Calculated properties

Task: estimate the r2SCAN result for interstitial B at the metastable form of the coincidence interface of IrAl(110) with O-terminated α-quartz SiO2(0001) (ground-state solute site, one solute per 1.27 nm² of interface, lattice-matched at 10:6 surface cells with a 0° twist, SiO₂ strained by 1.4% and -0.6%) (remark: an idealized interface, with no sites tried inside the SiO2; the partner has distorted; the clean interface may be only metastable; the host has moments that may be an artifact).
Answer: distance between the boron solute and its closest oxygen neighbor 1.43 Å, distance between the boron solute and its closest iridium neighbor 1.97 Å, Bader partial charge of the B impurity atom 0.81 e and volume of the Voronoi polyhedron around the B solute 10.8 Å³